DFT results

We ran RPBE on AuSn [P63/mmc, no. 194] (NiAs-type structure, in tension along [0001], other stresses relaxed) and found that its true tensile stress (at 1% tensile strain) is 0.81 GPa, its true tensile stress (at 2.5% tensile strain) is 1.85 GPa, its true tensile stress (at 3.8% tensile strain) is 2.47 GPa, its true tensile stress (at 4.4% tensile strain) is 2.68 GPa, its true tensile stress (at 5% tensile strain) is 2.83 GPa and its true tensile stress (at 6.2% tensile strain) is 2.92 GPa. We ran PBEsol on ZrAl3 [I4/mmm, no. 139] (D023 structure, in tension along [110], other stresses relaxed) and found that its true tensile stress (at 1% tensile strain) is 2.29 GPa, its true tensile stress (at 2.5% tensile strain) is 5.33 GPa, its true tensile stress (at 5% tensile strain) is 9.53 GPa, its true tensile stress (at 7.5% tensile strain) is 12.7 GPa, its true tensile stress (at 10% tensile strain) is 14.8 GPa and its true tensile stress (at 12.5% tensile strain) is 16.2 GPa. When RuSi [Pm-3m, no. 221] (under a constant hydrostatic pressure of 4 GPa, in tension along [100], other stresses relaxed, stress and strain counted from the hydrostatic state) is calculated with r²SCAN, the true tensile stress (at 1% tensile strain) is 4.85 GPa, the true tensile stress (at 2.5% tensile strain) is 11.5 GPa, the true tensile stress (at 5% tensile strain) is 21.4 GPa and the true tensile stress (at 7.5% tensile strain) is 27.7 GPa. When a periodically ordered alloy containing 1 Ti_Cu per 16 Cu lattice sites in Cu [Fm-3m, no. 225] (neutral Cu15Ti cell of symmetry Im-3m, in tension along [110], other stresses relaxed) is calculated with PBEsol, the true tensile stress (at 1% tensile strain) is 1.32 GPa, the true tensile stress (at 2.5% tensile strain) is 2.87 GPa, the true tensile stress (at 5% tensile strain) is 4.49 GPa, the true tensile stress (at 6.2% tensile strain) is 4.72 GPa, the true tensile stress (at 7% tensile strain) is 4.78 GPa and the true tensile stress (at 7.5% tensile strain) is 4.77 GPa. We ran r²SCAN on GeTe [R3m, no. 160] (polar rhombohedral structure, in tension along [2-1-13], other stresses relaxed) and found that its true tensile stress (at 10% tensile strain) is 1.32 GPa, its true tensile stress (at 11.2% tensile strain) is 1.33 GPa, its true tensile stress (at 12.5% tensile strain) is 1.31 GPa and its true tensile stress (at 15% tensile strain) is 1.26 GPa. When ZnO [P63mc, no. 186] (wurtzite structure, under a constant hydrostatic pressure of 4 GPa, in tension along [2-1-10], other stresses relaxed, stress and strain counted from the hydrostatic state) is calculated with r²SCAN, the true tensile stress (at 15% tensile strain) is 12.7 GPa, the true tensile stress (at 15.4% tensile strain) is 12.8 GPa, the true tensile stress (at 15.8% tensile strain) is 12.9 GPa and the true tensile stress (at 17.5% tensile strain) is 12.5 GPa. We ran r²SCAN on a periodically ordered alloy containing 1 La_W per 16 W lattice sites in W [Im-3m, no. 229] (neutral W15La cell of symmetry Pm-3m, in tension along [100], other stresses relaxed) and found that its true tensile stress (at 15% tensile strain) is 24.3 GPa. When Ru [Fm-3m] (under a constant hydrostatic pressure of 4 GPa, in tension along [100], other stresses relaxed, stress and strain counted from the hydrostatic state) is calculated with r²SCAN, the true tensile stress (at 1% tensile strain) is 3.47 GPa, the true tensile stress (at 2.5% tensile strain) is 8.43 GPa and the true tensile stress (at 5% tensile strain) is 17.1 GPa. We ran r²SCAN on AlAs [F-43m, no. 216] (under a constant hydrostatic pressure of 4 GPa, in tension along [111], other stresses relaxed, stress and strain counted from the hydrostatic state) and found that its true tensile stress (at 15% tensile strain) is 18.4 GPa, its true tensile stress (at 17.5% tensile strain) is 19.6 GPa, its true tensile stress (at 20% tensile strain) is 19.9 GPa and its true tensile stress (at 22.5% tensile strain) is 19.4 GPa. We ran RPBE on a periodically ordered alloy containing 1 Ga_Mo per 16 Mo lattice sites in Mo [Im-3m, no. 229] (neutral Mo15Ga cell of symmetry Pm-3m, in tension along [100], other stresses relaxed) and found that its true tensile stress (at 1% tensile strain) is 2.98 GPa, its true tensile stress (at 2.5% tensile strain) is 7.13 GPa, its true tensile stress (at 5% tensile strain) is 13.2 GPa, its true tensile stress (at 7.5% tensile strain) is 18.0 GPa, its true tensile stress (at 10% tensile strain) is 21.2 GPa and its true tensile stress (at 12.5% tensile strain) is 22.3 GPa. We ran PBEsol on PtAl2 [Fm-3m, no. 225] (fluorite-type structure, in uniaxial strain normal to (111), lateral lattice held) and found that its true tensile stress (at 18% tensile strain) is 21.3 GPa, its true tensile stress (at 21% tensile strain) is 21.6 GPa, its true tensile stress (at 22.5% tensile strain) is 21.2 GPa and its true tensile stress (at 24% tensile strain) is 20.7 GPa. When an ordered alloy with Nb on 1 of 8 Ti sites in TiN [Fm-3m] (neutral Ti7NbN8 cell of symmetry Fm-3m, in tension along [100], other stresses relaxed) is calculated with PBEsol, the true tensile stress (at 1% tensile strain) is 5.67 GPa, the true tensile stress (at 2.5% tensile strain) is 13.2 GPa, the true tensile stress (at 5% tensile strain) is 23.0 GPa, the true tensile stress (at 7.5% tensile strain) is 29.9 GPa, the true tensile stress (at 10% tensile strain) is 33.9 GPa and the true tensile stress (at 12.5% tensile strain) is 35.3 GPa. When BaTiO3 [P4mm] (tetragonal perovskite structure, in tension along [101], other stresses relaxed) is calculated with PBEsol (remark: in r2SCAN the structure is unstable, or nearly so, even before it's strained), the true tensile stress (at 10% tensile strain) is 8.87 GPa, the true tensile stress (at 11.2% tensile strain) is 9.35 GPa and the true tensile stress (at 11.9% tensile strain) is 9.51 GPa. We ran PBEsol on an ordered alloy with Bi on 1 of 8 As sites in GaAs [F-43m] (neutral Ga8As7Bi cell of symmetry F-43m, in tension along [111], other stresses relaxed) and found that its true tensile stress (at 1% tensile strain) is 1.16 GPa, its true tensile stress (at 2.5% tensile strain) is 2.84 GPa, its true tensile stress (at 5% tensile strain) is 5.44 GPa, its true tensile stress (at 7.5% tensile strain) is 7.61 GPa, its true tensile stress (at 10% tensile strain) is 9.41 GPa and its true tensile stress (at 12.5% tensile strain) is 10.7 GPa. We ran RPBE on Co [P63/mmc] (under a constant hydrostatic pressure of 8 GPa, in tension along [0001], other stresses relaxed, stress and strain counted from the hydrostatic state) (remark: past the first instability in PBEsol) and found that its true tensile stress (at 12.5% tensile strain) is 31.7 GPa, its true tensile stress (at 15% tensile strain) is 34.7 GPa, its true tensile stress (at 17.5% tensile strain) is 37.0 GPa, its true tensile stress (at 20% tensile strain) is 38.4 GPa, its true tensile stress (at 22.5% tensile strain) is 39.3 GPa and its true tensile stress (at 25% tensile strain) is 39.8 GPa.